First-principles data

crystal  case  theory  remark  nearest-neighbour Sb–Si distance, charge state +2 [Å]  distance of the Sb atom from the lattice site, charge +2 [Å]  nearest-neighbour Sb–Si distance, charge state 0 [Å]  distance of the Sb atom from the lattice site, charge 0 [Å]
3C-SiC  Sb_C center  DD-RSH-CAM  this charge state isn't settled  2.31  0.03  2.32  0.01